| Crystal | Space group | Case | Method | Remark | Result |
|---|---|---|---|---|---|
| InGaZnO4 | P2/m | Hf on In's site next to interstitial O, Ga and Zn ordered in rows, charge +2, spin 1/2, on the In site with 6 O at a mean 2.19 Å, about Cs symmetry, nucleus: Hf with 7 O at 2.04 to 2.30 Å, part of the defect, 2.3 Å from the atom with the most spin | r²SCAN on HSE06 geometries | - | atomic spin population (Voronoi partitioning) -0.006 electrons |
| freestanding ZrO<sub>2</sub> membrane with (001) faces and 6 cation layers, derived from the polar oIII polymorph (Pca2_1) | - | polar axis c, with 2 × (O replaced by NH) on each face per 27 Å² cell, faces named by its polarization as cut | r²SCAN+rVV10 | not checked against measurements; the film left that phase as it relaxed, and what it became depends on the search | cation Bader charge averaged over cation layer 1 (layer 1 at the positive polar face) 2.53 e; cation Bader charge averaged over cation layer 2 (layer 1 at the positive polar face) 2.65 e; cation Bader charge averaged over cation layer 3 (layer 1 at the positive polar face) 2.68 e; cation Bader charge averaged over cation layer 4 (layer 1 at the positive polar face) 2.68 e; cation Bader charge averaged over cation layer 5 (layer 1 at the positive polar face) 2.65 e; cation Bader charge averaged over cation layer 6 (layer 1 at the positive polar face) 2.53 e |
| reaction Sn(OAc)<sub>2</sub>(g) + e⁻ → Sn(OAc)⁺(g) + OAc(g) + 2e⁻ | - | - | ωB97M-V//ωB97X-D3(BJ) | not checked against measurements | E<sub>th</sub> (thermochemical, 0 K) 10.81 eV |
| the reaction Mo(N(CH3)2)2* + H* → Mo(N(CH3)2)* + HN(CH3)2* on Si-terminated hexagonal MoSi2(10-11) | - | - | RPBE//rev-vdW-DF2 | a lower path, on which other bonds change too, may exist | E<sub>act</sub> vs. separately adsorbed reactants 1.34 eV |
| electron-impact fragmentation of ZrClBr gas into the cation ZrCl⁺ and the atomic anion Br⁻ | - | - | CCSD(T)//ωB97X-D3(BJ) | not checked against measurements | E<sub>th</sub> (thermochemical, 0 K) 8.00 eV |
| Ta<sub>2</sub>Si | I4/mcm, No. 140 | Ta–vacancy pair on the Si sublattice | DFT-PBEsol | the same calculation in r2SCAN missed its lab check on diffusion in compounds | E<sub>m</sub> along c 2.33 eV; c-axis diffusion activation energy Q, E<sub>f</sub> + E<sub>m</sub>, stoichiometric composition at 300 °C 7.24 eV; activation energy for c-axis migration, measured from the lowest-lying metastable configuration on the path 1.58 eV |
| surface reaction AlH(N(CH<sub>3</sub>)<sub>2</sub>)(ads) → Al(N(CH<sub>3</sub>)<sub>2</sub>)(ads) + H(ads) on Mo(110) | - | - | harmonic transition-state theory on rev-vdW-DF2 | this method missed its lab check on barriers; a bond is so stretched that an adsorbate may be little more than its pieces | log10 of the forward rate coefficient in s⁻¹ at 200 °C 12.9; log10 of the forward rate coefficient in s⁻¹ at 300 °C 12.9; log10 of the forward rate coefficient in s⁻¹ at 400 °C 12.9 |
| TiN | Fm-3m, No. 225 | lithium diffusion by exchange with a vacancy, on Ti's site, paired with a vacancy of Ti | DFT-r2SCAN | this method missed its lab check | activation energy of diffusion at a fixed vacancy concentration 3.38 eV |
| H on Se's site in free-standing monolayer 1T-PtSe2 | - | - | dielectric-dependent range-separated hybrid r²SCAN | such values missed their lab check | (1+/0) level relative to the valence band maximum 0.85 eV; (1+/0) level's depth below the conduction band minimum 1.62 eV; position of the +1/0 defect transition level relative to E<sub>vac</sub> -5.59 eV; (0/1-) level relative to the valence band maximum 1.60 eV; (0/1-) level's depth below the conduction band minimum 0.88 eV; position of the 0/-1 defect transition level relative to E<sub>vac</sub> -4.85 eV |
| C_3≡Si• defect near the interface of SiO<sub>2</sub> on the polar faces of 4H-SiC | - | 0.8 Å into the 4H-SiC from interface 1, the Si face, (0001), of 4H-SiC against SiO2, total charge 0, reaction: Si• + HF → Si-F + H | DFT-HSE06 | one path at one site in one model; the released atom ends up bonded, not free; not checked against measurements | relative energy of the initial state (zero: separated neutral dangling bond and HF gas molecule) -0.24 eV; ΔE<sub>FS</sub> vs. DB⁰ + HF(g) -1.83 eV; asymptotic reaction energy (separated reactants to separated products) 0.09 eV |
| 4H-SiC | P63mc | Nb on C's site, on the 2a site with 4 Si neighbours at a mean 1.89 Å | r²SCAN with HSE06 band edges | less sure for a partly filled d or f shell; an unsure finite-size correction; the host's gap may be too narrow | (3+/2+) level relative to the valence band maximum 0.40 eV; (3+/2+) level's depth below the conduction band minimum 2.74 eV |
| the fifth transition state in the aqueous cleavage of the Si-O bond of Si(OSiH3)F2-OSiH3 (a cluster model of SiO2) by H2PO4⁻ | - | 3 further explicit waters, etchant at 1 mol/L, associative path; at this point: Si-O breaks | ωB97M-V/SMD//B3LYP-D4 | - | Si-O WBO (bond to leaving group) 0.12; intrinsic atomic orbital (IAO) charge on the Si center 1.93 e; IAO-derived partial atomic charge on the O being displaced -0.89 e |
| In-Ga-O in the amorphous phase (In:Ga at. ratio 1:5) | - | Ga atom (bonded to 5 O at 1.81 to 2.30 Å), defect-free, quenched sample 1 | LAK on r²SCAN geometries | such values missed their lab check; a learned potential made the glass | C_Q (e²qQ/h) of ⁷¹Ga -27.1 MHz |
| electron-impact fragmentation of MoHCl<sub>4</sub> gas into the cation MoCl<sub>4</sub>⁺ and the atomic anion H⁻ | - | - | PBE0-D3(BJ)//ωB97X-D3(BJ) | not checked against measurements | E<sub>th</sub> (thermochemical, 0 K) 9.45 eV |
| the gas-phase dissociative electron attachment e⁻ + SnF4(AsH3) → SnF4⁻ + AsH3 | - | - | ωB97M-V//ωB97X-D3(BJ) | not checked against measurements | E<sub>th</sub> (thermochemical, 0 K) -2.06 eV |
| Ru<sub>2</sub>Al<sub>3</sub> | I4/mmm, No. 139 | oxygen interstitial migration, at the highest saddle for diffusion in three dimensions, O next to 3 Al and 2 Ru | DFT-r2SCAN | - | Bader charge on O -1.54 e; O Bader volume 9.6 Å^3 |